Calculated properties

We ran GGA-PBEsol on the Si_In defect (6-fold site) in CaMnIn4Se8 (R3m) (1/8 substitution) and found that its ΔE_sub is 1.03 eV.

We ran mBEEF on the Cl_S defect (site 1 of 2) in Y4CS3 (I4/mmm) (1/12 substitution) (remark: doubtful: it includes the strain energy of another functional's geometry) and found that its ΔE_sub is 1.37 eV.

When the P_Se defect (site 1 of 4) in TaMoS2Se2 (P3m1) (1/12 substitution) is calculated with rVV10, the ΔE_sub is 1.17 eV.

When the Pb_In defect in InGa3As4 (P3m1) (1/4 substitution) is calculated with HSE06 hybrid DFT, the ΔE_sub is 1.69 eV.

We ran optB88-vdW on Re substituting for Sn in stannite-type Cu2ZnSnSe4 (1 in 5) (remark: doubtful: it includes the strain energy of another functional's geometry) and found that its ΔE_sub is 2.40 eV.

We ran r2SCAN meta-GGA on the Sn_Bi defect in Sc4BBi2 (I4/mmm) (1/10 substitution) and found that its ΔE_sub is -0.08 eV.

When the Ba_La defect in La2Pd4ZnAl3 (C222) (1/8 substitution) is calculated with vdW-DF3-opt1 (remark: doubtful: it includes the strain energy of another functional's geometry), the ΔE_sub is 0.89 eV.

When the Au_Al defect (12-fold site) in Fe5Al8 (I-43m) (1/16 substitution) is calculated with HSE06 hybrid DFT (remark: doubtful: it includes the strain energy of another functional's geometry), the ΔE_sub is -0.24 eV.

When the Co_Ni defect (8-fold site) in YbNi5 (P6/mmm) (1/30 substitution) is calculated with GGA-PBEsol, the ΔE_sub is 0.27 eV.

When the Al_In defect (10-fold site) in Ba4SrIn6 (P-6m2) (1/18 substitution) is calculated with OFR2 (remark: doubtful: it includes the strain energy of another functional's geometry), the ΔE_sub is 0.47 eV.

We ran GGA-PBEsol on Si substituting for Cr in Cr2AlC MAX phase (P63/mmc) (1 in 16) (remark: doubtful: the cells may be in different spin or electronic states, so their differences needn't come from the stated change) and found that its ΔE_sub is 2.16 eV.

When the Ag_Sb defect in chalcostibite CuSbS2 (Pnma) (1/8 substitution) is calculated with GGA-PBEsol, the ΔE_sub is 1.08 eV.

We ran DFT-LDA on the P_O defect (next to 3 Mg and 1 Zn) in MgZnO2 (Pmc2_1) (1/16 substitution) (remark: doubtful: it includes the strain energy of another functional's geometry) and found that its ΔE_sub is 7.70 eV.

When the Bi_Mn defect in G-phase MnAl12 (1/4 substitution) is calculated with HSE06 hybrid DFT, the ΔE_sub is 3.38 eV.

When the H_N defect in CrN (I4/mmm) (1/16 substitution) is calculated with PET-OMat-S (machine-learned potential), the ΔE_sub is 0.60 eV.

When the Bi_Ga defect (site 1 of 2) in gamma-GaSe (R3m) (1/14 substitution) is calculated with DFT-LDA (remark: doubtful: it includes the strain energy of another functional's geometry), the ΔE_sub is 1.98 eV.

We ran SevenNet-0 (machine-learned potential) on the Cu_Pd defect in Sc4Ru3Pd (P4/mmm) (1/4 substitution) and found that its ΔE_sub is 1.43 eV.

We ran vdW-DF-cx on a vanadium atom occupying a Ti lattice site in TiMoSTe3 (P3m1) (1/4 substitution) (remark: doubtful: it includes the strain energy of another functional's geometry) and found that its ΔE_sub is 1.18 eV.

When the Sn_Mn defect in MnAl (Pm-3m) (1/16 substitution) is calculated with PET-OMat-S (machine-learned potential), the ΔE_sub is 2.69 eV.

When As substituting for Sn (next to 1 Ge and 3 Si) in Si8Ge3Sn5 (P1) (1 in 10) is calculated with GGA-PBEsol (remark: doubtful: it includes the strain energy of another functional's geometry), the ΔE_sub is 0.31 eV.

When the S_Se defect in a sheet of CoSe (1/18 substitution) is calculated with r2SCAN meta-GGA, the ΔE_sub is -0.53 eV.

We ran vdW-DF2 on the Si_C defect in Zr3V3C (Fd-3m) (1/4 substitution) (remark: doubtful: it includes the strain energy of another functional's geometry) and found that its ΔE_sub is 2.05 eV.

When the Mn_Ga defect in Ti2GaC MAX phase (1/8 substitution) is calculated with r2SCAN meta-GGA, the ΔE_sub is 1.59 eV.

When Hf substituting for Ti (site 1 of 2) in Ti4MoC5 (R-3m) (1 in 16) is calculated with r2SCAN meta-GGA, the ΔE_sub is 0.24 eV.